DFT results

A sheet of Ge2SSe (space group P21/m) (2 layers) was studied in WC (remark: doubtful), where its directional harmonic mean hole mass ⟨1/mh*⟩⁻¹ equals 0.314 m_e.